Simulation summary

[DFT-r2SCAN] monoclinic ZrO₂, gallium–silicon complex (Ga_Zr–Si_Zr), charge -1, C1 symmetry, atom: the defect's Si, with 4 O as neighbours: single-atom (Einstein) wavenumber (stiffest axis, with all other atoms held) = 659 cm-1, single-atom (Einstein) wavenumber (middle axis, with all other atoms held) = 626 cm-1, single-atom (Einstein) wavenumber (softest axis, with all other atoms held) = 532 cm-1
[PBE0-D3(BJ) on r2SCAN+rVV10 geometries] a-Nb₂O₅, reaction Nb-O + H2S → Nb-SH + H-O of one molecule with one Nb-O bond, breaking one 2.01 Å bond, chosen for its low saddle-point energy, between an attacked Nb with 5 O ligands and a leaving O linking 2 Nb at an angle of 151° (remark: a learned potential made the glass): calculated gap of the cell at Γ (before the molecule comes) = 5.09 eV, calculated gap of the cell at Γ (with the molecule beside it, before it reacts) = 4.96 eV
[DFT-r2SCAN] indium gallium oxide (amorphous, 1 In per 2 Ga), O atom (neighbours Ga at 1.81 Å (which has 4 O), Ga at 1.83 Å (4 O), Ga at 2.04 Å (4 O); 2.42 Å from the defect) at an O vacancy holding two H (charge 0; as two H on metals; the missing O was bonded to 1 In and 2 Ga; nearest metals Ga at 2.0 Å, Ga at 2.2 Å, In at 2.3 Å, Ga at 2.8 Å and Ga at 3.5 Å) (remark: such values missed their lab check; a learned potential made the glass): quadrupole coupling C_Q of ¹⁷O = 5.91 MHz, field-gradient asymmetry η = 0.63
[DFT (LDA)] an antiparallel bilayer of MgCl2 sliding from AbC AcB to AbC BaC stacking, sites lettered from the bottom, anions in capitals (remark: not checked against measurements): lattice constant (fixed at the lone layer's) = 3.560 Å, change in the electrostatic potential step (vacuum above minus below) = 20.9 mV, switchable 2D polarization (half the magnitude of the change in the vertical dipole per area) = 0.093 pC/m, sliding barrier = 8.83 meV per unit cell, sliding barrier per area = 0.804 meV/Å², peak interlayer shear stress = 202 MPa
[r2SCAN ΔSCF on r2SCAN+rVV10 geometries] hydroxylated monoclinic HfO2(-111), with 2.3 terminal OH, 2.3 bridging OH and 2.3 H2O per nm², Hf atom (bonded to 4 N, and to O of the surface) of intact adsorbed Hf(NMe2)4, coverage 0.76 per nm² (remark: not checked against measurements; at best metastable, as a reacted form is lower; a bond of the surface opens; less sure for a transition metal in a compound): core-level Hf 4f7/2 binding-energy shift (relative to Hf bonded to 4 N in gaseous Hf(NMe2)4) = 0.01 eV, initial-state part of the Hf 4f7/2 shift (relative to Hf bonded to 4 N in gaseous Hf(NMe2)4) = 0.95 eV, final-state (screening) part of the Hf 4f7/2 shift (relative to Hf bonded to 4 N in gaseous Hf(NMe2)4) = -0.94 eV
[DFT-HSE06] C (space group Fd-3m), Be on C's site next to Ge on C's site, charge -1, spin 1/2, about C3v symmetry, nucleus: C with 4 C at 1.54 to 1.56 Å, 4.22 Å from the atom with the most spin, mean of 3 alike: isotropic ¹³C hyperfine coupling a = 7.58 MHz, axial ¹³C hyperfine coupling b (A∥ = a + 2b) = 0.61 MHz, net spin on the atom (in its Voronoi cell) = 0.004 electrons, net s spin on the atom (in its PAW sphere) = 0.001 electrons, net p spin on the atom (in its PAW sphere) = 0.002 electrons
[DFT-r2SCAN] gallium zinc oxide (amorphous, 1 Ga per 5 Zn), Zn atom (bonded to 5 O; to 4 O without the defect; 3.73 Å from the defect) at an O vacancy holding two H (charge 0; as two H on metals; the missing O was bonded to 1 Ga and 3 Zn; nearest metals Ga at 1.6 Å, Zn at 2.1 Å, Zn at 2.2 Å, Zn at 3.0 Å and Zn at 3.5 Å) (remark: such values missed their lab check; a learned potential made the glass; includes a lasting rearrangement of the glass): quadrupole coupling C_Q of ⁶⁷Zn = 15.2 MHz, field-gradient asymmetry η = 0.80
[r2SCAN+rVV10] a shorted capacitor of wurtzite Al0.67Sc0.33N (0001) between Pt(111) electrodes, 8 cation planes thick, ordered alloy with zigzag chains of the rarer cation, fcc Pt strained to fit the film, abrupt single-domain model, with Hf in place of all the outermost cations at its top interface, polarized toward the top interface, at the interface that the polarization points toward (remark: not checked against measurements): areal density of contacts from the film's Hf to the electrode's Pt = 43.4 per nm², shortest length of contacts from the film's Hf to the electrode's Pt = 2.54 Å, mean length of contacts from the film's Hf to the electrode's Pt = 3.01 Å
[DFT-r2SCAN] ZnGaInO₄ (space group P2/m), nitrogen–tin complex (N_O–Sn_Ga), ordered-cation model, O site with local environment Ga×2, Zn×2, mean 2.03 Å, N↑ − N↓ equivalent to 1 μB at q = +3 and 0 μB at q = +2 (remark: one charge is never the lowest (negative U); the pair isn't bound at some charges; one charge would lose its carrier to a band; such energies were too low in their lab check): vertical emission energy if radiative (electron capture at charge +3) = 0.96 eV, vertical photoionization energy (hole release from charge +3) = 0.83 eV
[HSE06 on r2SCAN geometries] amorphous In-Ga oxide (In:Ga = 1:5), O atom (bonded to 3 Ga at 1.83 to 2.17 Å), defect-free, quenched sample 4 (remark: such values missed their lab check; a learned potential made the glass): quadrupole coupling C_Q of ¹⁷O = 4.96 MHz
[r2SCAN+rVV10] bare Mo(110), band of the symmetric Ru-C stretch of CH bonded to two C and Ru (mixed with the symmetric Mo-Ru stretch of Ru bonded to five C and four Mo; one mode per cell) at the reacting site after the step RuCp2 → Ru(C5H5)* + C5H5*, 1.1 nm² cell (remark: such values missed their lab check in r2SCAN+rVV10; the product may have lower forms): harmonic wavenumber = 309 cm-1, harmonic wavenumber with D in place of H = 304 cm-1
[HSE06 (relaxed in HSE06)] fluorine substituting for oxygen in amorphous indium zinc oxide with In:Zn = 5:1, at an O site with original In–O bond lengths of 2.04, 2.06 and 2.08 Å (remark: a learned potential made the glass; not checked against measurements; one site in one model; one of its charges may have a lower form; the ion has left its site, so it's more like an interstitial near a neutral vacancy; it settled at another place or with other bonds): transition level below conduction band (+1/-1) = -0.92 eV
[rev-vdW-DF2] surface reaction SiBr₂I₂(a) → SiBr₂I(a) + I(a) on the Si termination of TiSi(210) (unit cell axes b < c < a) (remark: this method missed its lab check; an adsorbate has partly split; it probably has a faster way to split; no saddle, as the path falls straight to the products; further bonds break past the saddle): energy of the proposed path's top above the adsorbed reactant = 0.03 eV
[RPBE//rev-vdW-DF2] reaction MoO₂Br₂* + Si* → MoO₂Br* + SiBr* on Mo/Si-terminated tetragonal MoSi₂(110): activation barrier from the separately adsorbed reactants = 0.86 eV
[DFT-r2SCAN] Zn₂SnO₄ (P₄₁₂₂) with Ga at 1.5×10²¹ cm⁻³ on 6.25% of Zn sites, periodic supercell, dopant charge state q = 0, site next to 6 O, undoped r2SCAN cell parameters, site point group 2, SOC not included (remark: not checked against measurements; another form is close in energy, and other methods may prefer it): Fermi level above the conduction band edge (undoped host with as many electrons in rigid bands) = 1.380 eV, density of states at the Fermi level (undoped host with as many electrons in rigid bands) = 2.2e+21 per eV per cm³
[RPA@PBEsol//r2SCAN+rVV10] α-quartz SiO2(10-10) with 7.6 vicinal silanols per nm², after adsorbing 6.1 HF per nm², reaction HF(g) → HF(surface, split or whole), periodic surface cell, 1.31 nm² in area (remark: not checked against measurements): mean reaction energy (from zero up to this coverage) = -0.67 eV